DFT results

With CCSD(T)//ωB97X-D3(BJ), we obtain for the gas-phase dissociative electron attachment e⁻ + dmamp → CH2NMe2⁻ + Me2CO (parent molecule: 1-dimethylamino-2-methyl-2-propoxyl radical) (remark: not checked against measurements) a thermochemical threshold energy at 0 K of -0.06 eV.
With DFT (r2SCAN), we obtain for layered hexagonal phase of AlN with a boron cation fraction of 8.33%, constrained to stay flat (clamped to the wurtzite phase's (0001) plane at +3% biaxial strain, one quasi-random Al44B4N48 cell) (remark: not checked against measurements) an energy relative to the wurtzite film of 238.7 meV per formula unit.
With RPBE, we obtain for Heusler Rh2CuSn a lattice constant a of 6.263 Å. Measurements on it find a = 6.146 Å (L21 Heusler, powder, 298 K).
With r²SCAN+rVV10, we obtain for a single copper adatom on Ta(110) whose surface layer is a quarter Ni (remark: not checked against measurements; the program warned about an electronic state; the slab's magnetism may be an artefact; the added element's arrangement is assumed) a hopping diffusion barrier in the easiest direction of 0.613 eV and a barrier for exchange with a surface atom of 0.700 eV.
Calculations on H_i–Ga_Si in alpha-quartz SiO2 (net spin 1 μB at charge -1 and 0 μB at charge -2, in a metastable form at charge -1) with HISS (remark: one charge is never the lowest (negative U); the pair isn't bound at some charges; such values missed their lab check) yield a vertical photoionization energy (electron release from charge -2) of 5.17 eV and a vertical emission energy if radiative (hole capture at charge -2) of 3.80 eV.
With DFT-PBEsol, we obtain for Ge1 Te1 (R3m) (polar rhombohedral structure, in tension along [10-10], other stresses relaxed) a true tensile stress (at 0.5% tensile strain) of 0.39 GPa, a true tensile stress (at 1% tensile strain) of 0.68 GPa, a true tensile stress (at 1.19% tensile strain) of 0.68 GPa, a true tensile stress (at 1.38% tensile strain) of -0.42 GPa, a true tensile stress (at 1.75% tensile strain) of -0.23 GPa and a true tensile stress (at 2.5% tensile strain) of 0.22 GPa.
Calculations on a free-standing (0001) film of 6 cation layers cut from wurtzite (P63mc) AlN (2×2 cell, with 3 × (NH2⁻ added on the positive face and H⁺ added on the negative face) per 33 Å² cell) with HSE06 on r²SCAN+rVV10 geometries (remark: this method missed its lab check; sensitive to the arrangement of H; the k-mesh can miss a band edge) yield an ionisation energy (from the bulk band edge, polarization's positive face) of 6.33 eV and an ionisation energy (from the bulk band edge, polarization's negative face) of 4.73 eV.
Calculations on the gas-phase dissociative ionization e⁻ + SiHMe3 → SiMe3 + H⁺ + 2 e⁻ with ωB97M-V//ωB97X-D3(BJ) (remark: not checked against measurements) yield a thermochemical threshold energy at 0 K of 17.50 eV.
With scalar-relativistic MP2, we obtain for an isolated pair of neutral Ti and Co atoms (lowest electronic state found, relative to the separate atoms) (remark: not checked against measurements; far from CCSD(T), as second order isn't enough) an interaction energy (1.1 Å apart) of 23.55 eV and an interaction energy (1.4 Å apart) of -5.265 eV.
Calculations on the gas-phase reaction BCl2(NEtMe) → BHCl2 + MeN=CHMe with transition-state theory on ωB97M(2)//PBE0-D3(BJ) (remark: not checked against measurements) yield a log10 of the high-pressure rate constant in s⁻¹ (200 °C) of -14.6, a log10 of the high-pressure rate constant in s⁻¹ (300 °C) of -9.8 and a log10 of the high-pressure rate constant in s⁻¹ (400 °C) of -6.3.
Calculations on the point defect Li_Si in Si2 Ti1 (Fddd) (rich limits set by the pure elements or spontaneous vacancies, ignoring other compounds) with PBEsol on r²SCAN geometries (remark: not checked against measurements) yield a solution energy (Ti-rich, Li from bulk Li) of 0.83 eV and a solution energy (Si-rich, Li from bulk Li) of 1.84 eV.
With RPBE ΔSCF on r²SCAN+rVV10 geometries, we obtain for a surface Ru atom (bonded to 9 Ru, and to N and C of the adsorbate; 0.1 Å above the adsorbate-free surface's top heavy atom; one of 2 alike) beside intact adsorbed 1,2,4-triazole on bare (0001)-oriented ruthenium surface (coverage 0.99 per nm²) (remark: its lab check passed, but had no case like this) a core-level Ru 3d5/2 binding energy (from the Fermi level, calibrated to one measured line) of 279.76 eV and a core-level Ru 3d5/2 binding-energy shift (relative to the substrate's own line) of -0.24 eV.
With r²SCAN on r²SCAN+rVV10 geometries, we obtain for a Ga atom (in C2H6Ga; bonded to 2 C, and to 2 O of the surface) of the adsorbed product of the step O-H* + GaMe3 → O-GaMe2* + CH4 on hydroxylated wurtzite ZnO(0001) with a bridging OH density of 5.6 × 10¹⁴ cm⁻² (coverage 0.92 per nm²) (remark: the slab has an unscreened polarization field; the product may have lower forms) a Bader charge of Ga (ground state) of 1.51 e, a Bader charge of Ga (with the core hole, counting its charge) of 1.83 e and an adsorbate's gain of Bader electrons with the core hole (which overstates the charge transfer) of 0.28.
With DFT (r2SCAN), we obtain for a perfect crystal of bcc Mo (pulled normal to (310) at 0 K with the lateral lattice held and no shear, in its smallest cell, which allows no slip) a mean lateral stress (at the highest normal stress, tension positive) of 31.3 GPa.
With PBE0-D3(BJ), we obtain for the gas-phase reaction Mg(acac)2(NH3) → Mg(acac)2 + NH3 (acac: acetylacetonato) a Mg-N distance to the leaving ligand in the reactant of 2.188 Å, a total Wiberg-Mayer bond order to the leaving ligand of 0.15, a relaxed force constant of the bond that breaks of 70 N/m, a Bader charge on the leaving ligand in the reactant of 0.04 e and an electronic dissociation energy to unrelaxed fragments of 98 kJ/mol.
Calculations on the reaction N-H* + Hf(OtBu)4 → N-Hf(OtBu)3* + tBuOH (Hf(OtBu)4 = tetrakis(tert-butoxo)hafnium) at a full inhibitor layer of acetylacetone (enol) (bound by Hacac + NH2* → C5H7O2* + NH3; 3.4 per nm²), less one molecule per cell, on a-Si3N4 with an areal density of 4.3 per nm² for NH2 and 4.3 per nm² for NH (1.16 nm² cell, gas at 10 Pa) with transition-state theory on HSE06-D3(BJ)//r²SCAN+rVV10 (remark: not checked against measurements; a higher saddle may lie on the way; crowded by its periodic images; its edge-sharing tetrahedra may be unusually reactive; one patch of a glass that a learned potential made; the slab has a lower form; with estimated vibrations) yield a Arrhenius activation energy of the reaction from the adsorbed state (250 °C) of 4.23 eV and a log10 of the rate constant of the reaction from the adsorbed state in s⁻¹ (250 °C) of -27.7.
Calculations on the point defect V_O in o-HfO2 (Pca21) (charge +1, spin 1/2, on the O site with 3 Hf at a mean 2.10 Å, about C1 symmetry, nucleus: Hf with 6 O at 2.10 to 2.20 Å, with the most spin) with hybrid DFT (HSE06) (remark: the electron may be partly the host's own) yield a net spin on the atom (in its Voronoi cell) of 0.254 electrons, a net s spin on the atom (in its PAW sphere) of 0.005 electrons, a net p spin on the atom (in its PAW sphere) of 0.008 electrons and a net d spin on the atom (in its PAW sphere) of 0.075 electrons.
Calculations on an isolated pair of neutral H and Cs atoms (lowest electronic state found) with scalar-relativistic r²SCAN yield an energy of the next electron configuration found above the lowest (0.8 Å apart) of 0.04 eV, an energy of the next electron configuration found above the lowest (0.9 Å apart) of 0.02 eV, an energy of the next electron configuration found above the lowest (1.2 Å apart) of 0.28 eV and an energy of the next electron configuration found above the lowest (1.3 Å apart) of 0.69 eV.
Calculations on the gas-phase dissociation In(tBu)2 → In(tBu) + tBu with r²SCAN-D4//ωB97X-D3(BJ) (remark: not checked against measurements) yield a bond dissociation energy at 0 K of 0.66 eV.
With r²SCAN+rVV10, we obtain for the polar Pca2₁ phase of ZrO2 with 12.5 cat.% Bi and compensating vacancies on 3.12% of O sites (stress-free, one quasi-random Zr28Bi4O62 cell) a mean Bader charge of Bi of 1.97 e, a mean Bader charge of Zr of 2.68 e and a mean Bader charge of O of -1.34 e.
Calculations on AbA BcB-stacked Janus bilayer WSSe (Se-W-S/S-W-Se) (sites lettered from the bottom, anions in capitals, doped by two symmetric gates, carriers at 300 K, atoms held fixed, steps are vacuum above minus below, each extrapolated to the plane midway between the outermost atoms) with rev-vdW-DF2 with spin-orbit coupling (remark: the same calculation in r2SCAN+rVV10 missed its lab check) yield an electrostatic potential step with 3×10¹³ electrons per cm² of -23.3 mV.
With transition-state theory on r²SCAN+rVV10, we obtain for the reaction Ru(EtCp)2 → C14H17Ru* + H* (by C-H scission; Ru(EtCp)2 = bis(ethylcyclopentadienyl)ruthenium) at a full inhibitor layer of methanesulfonic acid (bound by MeSO3H → CH3SO3* + ½ H2; 5.4 per nm²), less one molecule per cell, on bare Cu(111) (1.48 nm² cell, gas at 10 Pa) (remark: not checked against measurements; assumes that the H is carried off; the inhibitors move aside, over an unknown barrier; the reference layer relaxed to a lower form; with estimated vibrations) a log10 of the net rate per site in s⁻¹, ignoring competing reactions (150 °C) of -10.2, a log10 of the net rate per site in s⁻¹, ignoring competing reactions (250 °C) of -8.3 and a log10 of the net rate per site in s⁻¹, ignoring competing reactions (350 °C) of -7.0.
With DFT (r2SCAN), we obtain for the point defect P_i in β-Ga2O3 (C2/m) a distance from the P atom to its nearest neighbour, O (charge +5) of 1.52 Å, a distance from the P atom to its nearest neighbour, O (charge +3) of 1.55 Å, a distance from the P atom to its nearest neighbour, O (charge +1) of 1.55 Å and a distance from the P atom to its nearest neighbour, O (charge -1) of 1.56 Å.
Calculations on the point defect O_i in monoclinic As2Se3 (P21/c) (in the growth that favours it most, with chemical potentials relative to the elements of -1.94 eV for O) with r²SCAN+rVV10 with HSE06 band edges (remark: a lower state may be missing; not checked against measurements) yield a formation energy with Fermi level at valence band top (charge 0) of 1.26 eV, a formation energy with Fermi level at valence band top (charge -1) of 2.73 eV, a formation energy with Fermi level at valence band top (charge -2) of 4.04 eV and a formation energy with Fermi level in mid gap of 1.26 eV.
Calculations on a surface O atom (bonded to H and 2 Al, and to Hf of the adsorbate; donating 2 H bonds to O; 0.1 Å above the adsorbate-free surface's top heavy atom) beside the adsorbed product of the step O-H* + HfBr4 → O-HfBr3* + HBr on hydroxylated α-Al2O3(0001) (15.3 bridging OH/nm²) (coverage 0.73 per nm²) with r²SCAN+rVV10 (remark: the product may have lower forms) yield a bond length O-H of 0.98 Å, a shortest bond length O-Al of 1.86 Å, a longest bond length O-Al of 2.09 Å, a bond length O-Hf (to the adsorbate) of 2.24 Å and a shortest hydrogen-bond length from H to its acceptor (donated to O) of 2.00 Å.
With r²SCAN+rVV10, we obtain for gadolinium-doped ZrO2, monoclinic P21/c polymorph, 6.25% cation-site substitution, 1.56% of O sites vacant as compensation (stress-free, one quasi-random Zr30Gd2O63 cell) (remark: not checked against measurements) a mean optical permittivity of 4.80.
Calculations on an In atom (bonded to 6 O at 2.10 to 2.26 Å) in amorphous indium-zinc oxide (1:2 In:Zn) (defect-free, quenched sample 1) with DFT (r2SCAN) (remark: such values missed their lab check, which had only other elements; a learned potential made the glass) yield a quadrupole coupling C_Q of ¹¹⁵In of -151 MHz and a field-gradient asymmetry η of 0.69.
Calculations on an O atom (bonded to 3 Zn; to 1 Ga and 3 Zn without the defect; 3.91 Å from the defect) at interstitial H (charge -1; as a hydroxyl; nearest metals Zn at 2.4 Å, Zn at 2.6 Å, Ga at 2.7 Å, In at 2.8 Å and In at 2.8 Å) in amorphous In-Ga-Zn oxide (In:Ga:Zn = 4:2:3) with DFT (r2SCAN) (remark: not checked against measurements; a learned potential made the glass; metals trap two of the electrons, and in HSE06 such forms are almost never as stable as charge +1; without the cell's charged background, about 0.2 eV higher per unit of positive charge; with the core hole its sign may differ) yield an initial-state O 1s binding-energy shift (relative to its element's mean in the defect-free film) of -0.30 eV and an initial-state O 1s binding-energy shift (relative to the same atom without the defect) of -1.71 eV.
Calculations on an isolated [100] wire in vacuum, 0.96 nm in diameter, of N1 Ti1 (Fm-3m) (32 atoms per repeat, as Ti16N16) with RPBE on rescaled r²SCAN geometries (remark: its moments gain little, and may vanish with more k-points) yield a largest atomic magnetic moment of 0.20 μB, a lowest atomic magnetic moment (negative if opposed to the largest) of -0.01 μB and a net sum of the atomic magnetic moments (per 32-atom cell) of 1.08 μB.
With B2GP-PLYP-D3(BJ)//ωB97X-D3(BJ), we obtain for the gas-phase dissociative ionization e⁻ + Mg(SiH3)2 → Mg(SiH3) + SiH3⁺ + 2 e⁻ (remark: not checked against measurements) a thermochemical threshold energy at 0 K of 10.45 eV.
Calculations on a surface Zr atom (bonded to 6 O, and to N of the adsorbate; 0.8 Å below the adsorbate-free surface's top heavy atom) beside intact adsorbed SiMe3(NHSiMe3) on bare monoclinic-phase ZrO2 (-111) substrate (coverage 0.75 per nm²) with PBEsol ΔSCF on r²SCAN+rVV10 geometries (remark: its lab check passed, but had no case like this; its calibration, in a metal, may not carry over; at best metastable, as a reacted form is lower; less sure for a transition metal in a compound) yield a core-level Zr 3d5/2 binding energy (from the vacuum level of the adsorbate-free surface, calibrated to one measured line) of 186.33 eV.
Calculations on cleavage of hydrogen from surface-bound CH3NCH2, with CH3NCH and H both staying adsorbed, on Mo3Si(110) terminated by silicon with rev-vdW-DF2 yield a C-H distance in the transition state (breaking bond) of 1.58 Å, a magnitude of the transition state's imaginary frequency (rigid slab) of 622 cm-1, a net Bader charge on the adsorbate in the transition state of -1.01 e and a zero-point correction to the forward barrier of -0.17 eV.